Simulation summary

hexagonal NbCo3Ge2 [P6_3/mmc] by MACE-MPA-0 (machine-learned potential) => C44 70.86 GPa, VRH Poisson's ratio 0.334, polycrystalline longitudinal sound velocity 6.009 km/s, shear sound speed (polycrystalline) 3.003 km/s, θD from the mean sound velocity 428.6 K
trigonal Co2NiAg3 [P3m1] by MACE-MPA-0 (machine-learned potential) => C44 29.87 GPa, VRH Poisson's ratio 0.347, polycrystalline longitudinal sound velocity 4.360 km/s, shear sound speed (polycrystalline) 2.109 km/s, θD from the mean sound velocity 288.2 K
SnCd2S2Se [I4mm] by MACE-MPA-0 (machine-learned potential) => C44 17.36 GPa, VRH Poisson's ratio 0.321, polycrystalline longitudinal sound velocity 3.765 km/s, shear sound speed (polycrystalline) 1.933 km/s, θD from the mean sound velocity 225.8 K
RuCo4NiIn2 [R-3m] by PET-OMat-S (machine-learned potential) => C44 32.09 GPa, VRH Poisson's ratio 0.397, polycrystalline longitudinal sound velocity 4.712 km/s, shear sound speed (polycrystalline) 1.945 km/s, θD from the mean sound velocity 274.7 K
tetragonal ZrPt5Ag2 [I4/mmm], on the lattice of ZrPt5Cu2 by EAM (force field) => C44 109.4 GPa, VRH Poisson's ratio 0.402, polycrystalline longitudinal sound velocity 4.500 km/s, shear sound speed (polycrystalline) 1.825 km/s, θD from the mean sound velocity 250.2 K
Mn2CoPtNi2 [P4mm] by PET-OMat-S (machine-learned potential) => C44 112.4 GPa, VRH Poisson's ratio 0.390
rhombohedral RbInBiH [R3m] by DFT-PBEsol => C44 9.29 GPa, VRH Poisson's ratio 0.272, polycrystalline longitudinal sound velocity 2.529 km/s, shear sound speed (polycrystalline) 1.416 km/s, θD from the mean sound velocity 148.9 K
tetragonal NbAg5Zn4 [P4/mmm] by PET-OMat-S (machine-learned potential) => C44 48.80 GPa, VRH Poisson's ratio 0.383, polycrystalline longitudinal sound velocity 3.772 km/s, shear sound speed (polycrystalline) 1.642 km/s, θD from the mean sound velocity 217.0 K
tetragonal CoAu7 [I4/mmm] by EAM (force field) (remark: not the ground state) => C44 49.29 GPa, VRH Poisson's ratio 0.409, polycrystalline longitudinal sound velocity 3.447 km/s, shear sound speed (polycrystalline) 1.352 km/s, θD from the mean sound velocity 180.2 K
Ti4IrRh3As4 [P-43m] by DFT-PBEsol => C44 77.82 GPa, VRH Poisson's ratio 0.343, polycrystalline longitudinal sound velocity 5.591 km/s, shear sound speed (polycrystalline) 2.732 km/s, θD from the mean sound velocity 358.4 K
LaNiO6Cl [P312] by CHGNet 0.3.0 (machine-learned potential) (remark: not the ground state) => C44 42.85 GPa, VRH Poisson's ratio 0.378, polycrystalline longitudinal sound velocity 6.203 km/s, shear sound speed (polycrystalline) 2.747 km/s, θD from the mean sound velocity 398.1 K
tetragonal Pt4PdNi5 [P4/mmm] by PET-OMat-S (machine-learned potential) => C44 110.0 GPa, VRH Poisson's ratio 0.324, polycrystalline longitudinal sound velocity 4.603 km/s, shear sound speed (polycrystalline) 2.347 km/s, θD from the mean sound velocity 330.6 K
tetragonal Mn3Co4Pb [P4/mmm] by SevenNet-l3i5 (machine-learned potential) (remark: doubtful: it relaxed to a cell whose proportions differ from the given one's by over 8%) => C44 123.3 GPa, VRH Poisson's ratio 0.315, polycrystalline longitudinal sound velocity 4.625 km/s, shear sound speed (polycrystalline) 2.405 km/s, θD from the mean sound velocity 338.3 K
tetragonal Fe5Pb2Ge [I4/mmm] by SevenNet-0 (machine-learned potential) => C44 57.84 GPa, VRH Poisson's ratio 0.399, polycrystalline longitudinal sound velocity 3.815 km/s, shear sound speed (polycrystalline) 1.566 km/s, θD from the mean sound velocity 212.0 K
trigonal KMnVF6 [P312] by CHGNet 0.3.0 (machine-learned potential) => C44 5.77 GPa, VRH Poisson's ratio 0.347, polycrystalline longitudinal sound velocity 3.234 km/s, shear sound speed (polycrystalline) 1.564 km/s, θD from the mean sound velocity 203.8 K
tetragonal Pt2Au3 [I4/mmm] by MACE-MPA-0 (machine-learned potential) => C44 45.31 GPa, VRH Poisson's ratio 0.402, polycrystalline longitudinal sound velocity 3.346 km/s, shear sound speed (polycrystalline) 1.358 km/s, θD from the mean sound velocity 177.9 K